First-principles data

We ran GGA-PBEsol on a (11-20)-oriented surface of ordered Si0.5Ge0.25Sn0.25 in P3m1 (4.1 Å film, hydrogen-capped) and found that its valence band maximum below the vacuum level is 5.46 eV.